Compound, Symmetry, System, Theory, Remark, Result
ditantalum pentoxide, "Pmmn, no. 59", "Hf-for-Ta substitution, 25% Hf", HSE06, doubtful, total spin moment ms of the cell 1 Bohr magnetons
C4CrTi4V, "P-1, no. 2", "B-for-C substitution (next to 2 Cr, 3 Ti and 1 V), 1 in 12", LDA, -, unit-cell edge length a 2.969 angstrom; unit cell dimension b 5.141 angstrom; lattice constant c 7.216 angstrom; average distance from the impurity site to the 6 nearest atoms 2.093 angstrom; lattice volume change on a per-atom basis 0.653 %
CdInO4Sc, "R3m, no. 160", -, GGA-PBE, -, E_form -2.0 eV atom⁻¹
Al2C4Nb3Ti3, "P3m1, no. 156", "Sc-for-Ti substitution (site 2 of 3), 16.7% Sc", r²SCAN, -, electronic DOS in a window of about ±0.4 eV centered on the Fermi energy 0.302 states/eV per atom
PbSnSeTe, R3m, -, GGA-PBE, -, volume 31 Å^3/atom
AlAsGaSb, "Pmm2, no. 25", -, GGA-PBE, -, highest phonon frequency at q = 0 for the cell used in the calculation 334.5 1/cm; mixing enthalpy with respect to P-4m2 Al2SbAs and P-4m2 Ga2SbAs 3.739 meV per atom
CGeSi2, "R3m, no. 160", "(11-20) surface, 6.9 Å film", r²SCAN, -, electronic DOS in a window of about ±0.2 eV centered on the Fermi energy 0.232 states/eV per atom
Ge3N8Si3, "R3, no. 146", "Ga-for-Si substitution, 1 in 6", LDA, -, total spin moment ms of the cell 0.991 Bohr magnetons; largest single-site spin moment (m_max) 0.048 Bohr magnetons